First-principles data

According to MACE-MPA-0 (machine-learned potential), Zr4AlC2Sb in P-6m2 has a bulk modulus K of 149 GPa.
At the DFT-LDA level, Cs2PtF4Cl2 in I4/mmm shows a volume of 20.0 Å³/atom.